Simulation summary

Formula & Space group & Functional & Lowest optical phonon at the zone centre (negative if imaginary) [cm⁻¹] \\
\hline
MgCuZn2 & I4/mmm & PBEsol & 117.8 \\